Formula & System & Functional & Remark & (2+/0) level's depth below the conduction band minimum [eV] & (+2/0) charge transition level below the conduction band minimum, after any downhill hop in each charge state [eV] & ε(+2/0) referenced downward from E_CBM, both charge states constrained to one site [eV] \\
\hline
oxygen vacancy in low-density amorphous InGaZnO4 (5.53 g/cm³) & mean over 3 sites with 3 In + 1 Ga around the O site & HSE & a learned potential made the glass; not checked against measurements; the RPA puts such levels lower in energy; some of its traps are shallow in r2SCAN, and may ionise in a larger cell & 0.30 & 0.13 & 0.30 \\